Simulation summary

Q: What does PET-OMAD-S (machine-learned potential) give for InGaPAs (P3m1) (-0.8% biaxial strain parallel to (10-10))?
A: The E_strain is 1.185 meV/atom and the ⟨σ∥⟩ (tension positive) is -0.997 GPa.

Q: What does PET-MAD-S 1.6 (machine-learned potential) give for Au4Se4IBr3 (P1) (remark: without LO-TO splitting)?
A: The highest optical phonon frequency at Γ is 240 cm⁻¹.

Q: What does r2SCAN+rVV10 give for HfSeS (P2/m)?
A: The average volume per atom is 23.9 A^3/atom.

Task: estimate the DFT (r2SCAN) result for Mn2C (I4/mcm).
Answer: lowest zone-center optical phonon frequency (negative if imaginary) 123.6 cm⁻¹